{"compound": "a-InGaZnO4 cooled at a rate of 3 × 10¹² K/s", "system": "O atom (bonded to 1 In and 2 Ga; 2.60 Å from the defect) at interstitial H (charge -1; as a hydroxyl; nearest metals Ga at 2.4 Å, In at 2.6 Å, Ga at 2.7 Å, Ga at 2.9 Å and Zn at 3.1 Å)", "method": "r2SCAN meta-GGA", "remark": "not checked against measurements; a learned potential made the glass; metals trap two of the electrons, and in HSE06 such forms are almost never as stable as charge +1; without the cell's charged background, about 0.2 eV higher per unit of positive charge; with the core hole its sign may differ", "initial-state O 1s binding-energy shift (relative to its element's mean in the defect-free film) [eV]": 0.08, "initial-state O 1s binding-energy shift (relative to the same atom without the defect) [eV]": -0.17}